First-principles data

| compound | space group | method | harmonic average of the effective mass of holes over crystal directions [m0] |
|---|---|---|---|
| SnC2N2Te2 | P-1 | r2SCAN+rVV10 | 0.505 |
| CsBeCl3 | Cmc21 | r2SCAN meta-GGA | 2.363 |